Task: estimate the TASK result for NaLiBe$_2$As$_2$ [P-3m1] (remark: doubtful).
Answer: electron band mass 0.65 m_e

Q: What does DFT (r2SCAN) give for Sc2TeS [P63/mmc] (-1.2% biaxial strain in the (0001) plane)?
A: The calculated band gap E$_g$ is 0.0 eV.

Q: What does hybrid DFT (HSE06) give for Hg$_2$Mg$_3$S$_2$Te$_3$ [Imm2]?
A: The volume per atom is 30 Å³/atom.

Task: estimate the DFT-PBEsol result for VNi2Ga [P4/mmm].
Answer: formation energy per atom -0.3 eV atom⁻¹